DFT results

Cu3Au-type MnNi$_3$ by OFR2 => net magnetization 1.3 Bohr magnetons per atom [lab value: saturation moment per atom 1.015 μB (ordered, annealed 3 weeks at 470 C, extrapolated to infinite field and 0 K, specific magnetization)]
lithium nickel silicate(010) surface [Pmn2$_1$] by DFT (r2SCAN) => surface energy σ 0.5 J m⁻²
In$_2$V$_2$O$_7$ [C2/m] by r2SCAN+rVV10 => formation enthalpy -2.3 eV atom⁻¹
YWB4 [Pbam] by hybrid DFT (HSE06) => theoretical lowest direct bandgap 0.55 eV, theoretical band-gap energy (incl. SOC) 0.44 eV
Ca$_2$Pt$_4$Zn$_3$(011) surface [Cmce] by DFT (r2SCAN) => surface energy σ 1.3 J m⁻²
Hf6Pt7Al16 [Fm-3m] by DFT (r2SCAN) => net magnetization 0.0 Bohr magnetons per atom
Rh4Ge3Sb [Pm] by DFT (r2SCAN) => mass density 9.70 g/cc, energy above the convex hull of competing phases 22 meV atom⁻¹, cohesive energy 5.04 eV atom⁻¹, density of states at the Fermi level 0.30 per eV per atom
Tl2CdBr8 [C2/m] by the study of doping limits (r2SCAN+rVV10, against HSE06's band edges) => n-type doping limit below the CBM 0.15 eV, p-type doping limit above the VBM 1.10 eV